Computed values

Mg3Y2Cu (R-3m, No. 166), neutral Mg_Cu center, vs. pure elements, 24 atoms/cell by r2SCAN+D3(BJ)+SOC -> defect formation enthalpy ΔHf -0.17 eV